First-principles data

| formula | case | functional | remark | log10 k_HPL at 100 °C (k in cm³/molecule/s) | log10 k_HPL at 200 °C (k in cm³/molecule/s) | log10 k_HPL at 300 °C (k in cm³/molecule/s) | log10 k_HPL at 400 °C (k in cm³/molecule/s) |
|---|---|---|---|---|---|---|---|
| the gas-phase oxidative addition Rh(C2H4)Cp + CH3CH2I → Rh(C2H4)(C2H5)CpI | - | transition-state theory with Eckart tunneling on ωB97M-V//ωB97X-D3(BJ) | this method missed its lab check on rates; may be far slower at low pressure; backside and radical paths weren't searched | -17.9 | -17.3 | -16.9 | -16.6 |
| gas-phase protolysis Ir(acac)(cod) + HCl → Ir(cod)Cl + Hacac | Hacac: acetylacetone (enol), acac: acetylacetonate, cod: 1,5-cyclooctadiene | transition-state theory with Eckart tunneling on PW6B95-D3(BJ)//ωB97X-D3(BJ) | the same calculation in ωB97M-V missed its lab check on rates | -18.8 | -17.6 | -16.8 | -16.2 |
| MoO2F + CH3F abstraction channel of the gas-phase MoO2F2 + CH3 reaction | - | transition-state theory with Eckart tunneling on ωB97M-V//ωB97X-D3(BJ) | not checked against measurements | -27.7 | -24.6 | -22.5 | -21.0 |
| gas-phase proton-transfer reaction HfCl4 + HI → HfCl3I + HCl | - | transition-state theory with Eckart tunneling on CCSD(T)//ωB97X-D3(BJ) | the same calculation in ωB97M-V missed its lab check on rates; its basis overbinds saddles with such heavy atoms, so the barrier is probably too low | -18.2 | -17.1 | -16.2 | -15.7 |